DFT results

SiPS (space group Pnma); DFT-r2SCAN; calculated density: 2.34 g/cm^3; energy relative to competing phases: 87 meV atom⁻¹; atomisation energy per atom: 4.04 eV/atom
Ba2GeS4 (space group Pnma); DFT-r2SCAN; calculated density: 4.10 g/cm^3; energy relative to competing phases: 18 meV atom⁻¹; atomisation energy per atom: 4.52 eV/atom [experiment: density = 4.185 g/cm³ (orthorhombic, calculated from X-ray cell)]
titanium dioxide (TiO2) (space group Fd-3m); HSE06 with spin-orbit coupling where it matters, over all directions; me*: 1.04 m_0 [experiment: TiO2 (anatase, I41/amd): electron mass = 1 m_e (single crystal)]
WC-type zirconium monotelluride; DFT-r2SCAN; total magnetic moment per atom: 0.00 μB per atom
Cs2Sr2BiAsO6 (space group P21); DFT-r2SCAN; bulk modulus: 32 GPa
MgZnO2 (space group P3m1); r²SCAN, an upper bound; E_nonpolar − E_polar: 5.3 meV atom⁻¹; polarization switching barrier: 24.8 meV atom⁻¹
Hg2Ni3O8 (space group C2/m), temperature: 600, bands: hse06, carriers: holes, doping: 19; phonons at Γ and the response to a field (r²SCAN+U+rVV10); low-frequency dielectric constant used as input to AMSET: 15.6; effective polar-mode energy Epo: 34 meV
Pd5CuCd3 (space group I4mm); DFT-r2SCAN; bulk modulus: 141 GPa
Cd4SeS3(331) slab (space group P-43m); DFT-r2SCAN; surface formation energy: 0.56 J/m²
pyrochlore Lu2V2O7 (space group Fd-3m); r²SCAN+U; volume: 11.0 Å³/atom
NiCuAl3Ge(11-20) slab (space group R3m), ISPIN = 1; DFT-r2SCAN; work function Φ: 4.51 eV
Cu2Ta4O11 (space group C2/c), ISPIN = 1; r²SCAN+U; calculated density: 8.16 g/cm^3